Calculated properties

C17H13FO2 [P-1, #2] | HSE06 | computed energy band gap: 3.35 eV
Na2RuO3 (sodium ruthenium oxide) [C2/m, #12] | r²SCAN | computed energy band gap: 0.69 eV